Computed values

Within optB88-vdW//rev-vdW-DF2, the reaction Ir(EtCp)(CO)2* → Ir(EtCp)(CO)* + CO* on Ir(111) precovered with 1.9 (EtCp) per nm² (1.61 nm² cell) (remark: the same calculation in rev-vdW-DF2 missed its lab check on clean surfaces' barriers; it binds differently on the clean surface) is found to have a coverage-induced shift of the transition-state energy from its clean-surface value, both relative to the gas phase of 0.76 eV.

the reaction Mo(CH2CHCH2)Cp(CO)2* → Mo(CH2CHCH2)(CO)2* + (Cp)* on Mo(321) precovered with 1.8 (Cp) per nm² (1.67 nm² surface supercell) was studied in RPBE//rev-vdW-DF2 (remark: the barrier may be far too high, as the path may not begin at the reactant's lowest pose; a lower path, on which other bonds change too, may exist; the clean surface was searched harder than the layer; only an estimate, as no saddle converged), where its coverage-induced shift of the transition-state energy from its clean-surface value, both relative to the gas phase equals 5.49 eV.